At the optB86b-vdW on r²SCAN geometries level, vacancy-mediated migration of Sn in ScAl [Pm3̄m] (initial Sn substitution on the Sc sublattice with an Sc vacancy, most stable pair places Sn on an Al site, chemical-potential bounds set by the pure elements or zero vacancy formation energy, no other compounds considered) (remark: the same calculation in r2SCAN missed its lab check; the whole cell distorts, so it may depend on the cell's size; may not be converged with the cell's size; an upper bound; diffusion in real samples may be far faster) shows an activation energy of diffusion with equilibrium vacancies, Sc-rich of 2.06 eV and an activation energy of diffusion with equilibrium vacancies, Al-rich of 1.11 eV. At the RPBE on r²SCAN+rVV10 geometries level, a shorted capacitor of polar (Pca21) HfO2 (001) between W(110) electrodes (8 cation planes thick, bcc W strained to fit the film, abrupt single-domain model, polarization counted from cubic fluorite, with 1/2 N added for each outermost cation at its top interface, polarized toward the top interface) (remark: not checked against measurements; includes any change in the interface's reconstruction) shows a nitrogen addition energy measured from the stoichiometric interface, with an uncorrected N₂ reference at 0 K of -1.40 eV per N added. According to rev-vdW-DF2, the band of the Ti-N stretch of N bonded to two C and Ti (one mode per cell) at the reacting site after the step Ti(NMe2)4 → Ti(NMe2)3* + NMe2* on pristine Ru(0001) (1.0 nm² per periodic cell) (remark: the product may have lower forms) has an average length of the stretching bonds of 1.933 Å. At the r²SCAN level, an O atom (neighbours Ga at 1.86 Å (which has 4 O), Ga at 2.04 Å (5 O), Zn at 2.14 Å (5 O), In at 2.41 Å (6 O); 2.33 Å from the defect) at an O vacancy (charge +2; the missing O was bonded to 2 Ga and 1 Zn; nearest metals Ga at 2.0 Å, Zn at 2.2 Å, Ga at 2.2 Å, Ga at 2.9 Å and Ga at 2.9 Å) in amorphous In-Ga-Zn-O (In:Ga:Zn = 1:3:2) (remark: such values missed their lab check; a learned potential made the glass) shows a ¹⁷O C_Q of -2.40 MHz and a η (EFG) of 0.49. According to transition-state theory on r²SCAN+rVV10, the reaction WF6 → WF5* + F* (dissociative adsorption) on bare Pt(111) (1.07 nm² cell) (remark: this method missed its lab check on barriers; a higher saddle may lie on the way; its electronic state is in doubt) has a lg(k/s⁻¹), adsorbed state → TS, at 300 °C of 3.8 and a lg(k/s⁻¹), adsorbed state → TS, at 400 °C of 5.1. At the rev-vdW-DF2 level, the reaction cyclo[C(CH2CH3)CH2CH2CHCH]* → EtCpH* + H* on Al-terminated Ni2Al3(10-11) (EtCpH: 1-ethylcyclopentadiene) (remark: not checked against measurements) shows a reaction energy with each species adsorbed separately of 0.03 eV. At the r²SCAN+rVV10 level, an N atom (in H3N2; bonded to 2 H and N, and to In of the surface) of the adsorbed product of the step N2H4 → NHNH2* + H* (N2H4 dissociates at a bond to H) on clean (110)-oriented InAs surface (adsorbed at an areal density of 0.64/nm²) (remark: the product may have lower forms) shows a bond distance R(N–H) of 1.02 Å, a N-N bond distance of 1.45 Å, an adsorbate–surface N–In bond length of 2.40 Å and a z coordinate relative to the highest non-hydrogen atom of the slab without adsorbate of 1.1 Å. According to r²SCAN+rVV10, 4H-SiC(0001̄) with one H on each top C atom, after adsorbing 6.1 HF per nm² (0.98 nm² slab cell) (remark: a rebuilt layer, which a real surface needn't reach; on the hexagonally stacked one of this polytype's two terraces; this method missed its lab check on level shifts) has a change in vacuum level on surface modification, aligned to the potential in the slab interior of 1.47 eV.